DFT results

We ran r2SCAN on an O atom (bonded to 1 In, 2 Ga and 1 Zn; to 1 In, 1 Ga and 1 Zn without the defect; 2.81 Å from the defect) at interstitial H (charge -1; as a hydroxyl; nearest metals Zn at 2.3 Å, Ga at 2.3 Å, Ga at 2.5 Å, Ga at 2.6 Å and Zn at 2.9 Å) in amorphous InGaZnO₄ (a-InGaZnO₄) (remark: such values missed their lab check; a learned potential made the glass; it may ionize in a larger cell; metals trap two of the electrons, and in HSE06 such forms are almost never as stable as charge +1) and found that its quadrupole coupling C_Q of ¹⁷O is -2.06 MHz and its field-gradient asymmetry η is 0.49.